DFT results

At the DFT (PBEsol) level, YURh4B4C2 (Cmmm, no. 65) shows an alloy formation enthalpy from the I4/mmm parent compounds URh2B2C and YRh2B2C of -1.045 meV/atom, a Poisson's ratio from the Hill-averaged bulk and shear moduli of 0.381, a vL (polycrystal) of 5.761 km/s, a polycrystalline transverse sound velocity of 2.522 km/s and a θD from elastic constants of 371.0 K.